We ran r2SCAN meta-GGA on a Zn atom (bonded to 4 O; 3.14 Å from the defect) at an O vacancy holding two H (charge 0; as two H on metals; the missing O was bonded to 3 In and 1 Zn; nearest metals In at 2.0 Å, Zn at 2.3 Å, In at 2.5 Å, In at 2.5 Å and Zn at 2.6 Å) in amorphous InGaZnO_x (In/Ga/Zn molar ratio 2/1/3) (remark: such values missed their lab check; a learned potential made the glass) and found that its ⁶⁷Zn C_Q is 41.2 MHz and its quadrupole asymmetry parameter η is 0.10.